Calculated properties

At the r²SCAN level, the N-Sc pair (N_O–Sc_Hf) in m-HfO₂ (lowest-energy configuration for each charge state) (remark: the supercell may bias an open shell's anisotropy; not checked against measurements) shows a biaxial strain coefficient of the formation energy ((001) plane, tensile strain positive) in charge state +1, Fermi energy at the valence-band maximum of -31 meV/% and a linear coefficient of E_f(ε) for uniaxial stress in the [100] direction, ε > 0 in tension, charge state +1, εF at the VBM of -27 meV/%.
At the HSE06 level, vanadium replacing Y in cubic Y₂O₃ (lowest-energy configuration for each charge state) (remark: the supercell may bias an open shell's anisotropy; not checked against measurements) shows a biaxial strain coefficient of the defect formation energy ((001) plane, tensile positive), lowest value over all orientations, charge state +1, Fermi energy at the valence-band edge of 113 meV/%, a largest (most positive) strain derivative of the formation energy among defect orientations, (001) biaxial tension, charge state +1, Fermi level at the valence band maximum of 150 meV/%, a rate of change of the formation energy with uniaxial-stress tensile strain along [110], q = +1, Fermi energy at the valence band edge, lowest value over orientations of 44 meV/% and a maximum strain derivative of the defect formation energy over orientations, uniaxial tension along [110], charge state +1, Fermi level at the VBM of 60 meV/%.
At the HSE06 level, the Ca-Fe pair (Ca_Ga–Fe_Ga) in β-Ga₂O₃ (lowest-energy configuration for each charge state) (remark: the supercell may bias an open shell's anisotropy; not checked against measurements) shows a biaxial strain coefficient of the formation energy ((001) plane, tensile strain positive) in charge state -1, Fermi energy at the valence-band maximum of -251 meV/% and a linear coefficient of E_f(ε) for uniaxial stress in the [100] direction, ε > 0 in tension, charge state -1, εF at the VBM of -59 meV/%.
According to DD-r²SCAN, the W-Y pair (W_Hf–Y_Hf) in ordered Hf₀.₅Zr₀.₅O₂ (Pc, No. 7) (ordered alloy, lowest-energy configuration for each charge state) (remark: the supercell may bias an open shell's anisotropy; not checked against measurements) has a biaxial strain coefficient of the formation energy ((001) plane, tensile strain positive) in charge state -1, Fermi energy at the valence-band maximum of -88 meV/% and a linear coefficient of E_f(ε) for uniaxial stress in the [100] direction, ε > 0 in tension, charge state -1, εF at the VBM of 6 meV/%.